Simulation summary

Formula; Space group; Functional; Result
Er2NCl2; P-3m1; rev-vdW-DF2; volume 19.7 A^3/atom
Ag2ZnGeTe4; I-4; HSE06; computed minimum vertical gap between the valence and conduction bands 0.88 eV
Li2HgSiO4; I-42m; r2SCAN; B0 89 GPa
Sr2Ir2Cu; Immm; r2SCAN; "density ρ 9.28 g/cc; ΔE vs. competing phases 15 meV per atom; atomisation energy per atom 4.62 eV atom⁻¹; DOS(EF) 0.29 per eV per atom"